First-principles data

Q: What does RPBE give for CF on unpassivated, bare W(110) (associative (non-dissociative) adsorption at 0.88 nm⁻²)?
A: The shortest bond from adsorbate C to surface W is 2.10 Å.